Simulation summary

Crystal  Case  Method  Remark  Result
clean TiN(100) surface  ordered monolayer of the phosphonic acid C6H6F9O3P (R-PO(OH)2 → RPO3H* + ½ H2, R = 1H,1H,2H,2H-perfluorohexyl)  rev-vdW-DF2  this kind of calculation missed its lab check  SAM packing density with the lowest energy per adsorbate (2.8 vs 3.2 vs 3.74) 3.74 molecules/nm²
bare (-111) surface of the monoclinic polymorph of ZrO2  ordered monolayer of the sulfonic acid C4H10O3S (R-SO3H → RSO3* + H*, R = butyl, H* on a surface anion)  BEEF-vdW on rev-vdW-DF2 geometries  this kind of calculation missed its lab check  packing density with the lower energy per molecule (2.25 vs. 4.51) 2.25 molecules/nm²